Formula & Symmetry & System & Theory & Mean NN distance [Å] & Height difference between the highest and lowest nuclei in the film [Å] & Minimum atomic pair distance r_min [Å] \\
\hline
FeCuSb & P4/nmm & (100) surface plane, 7.7 Å thick & DFT (r2SCAN) & 2.579 & 6.168 & 2.494 \\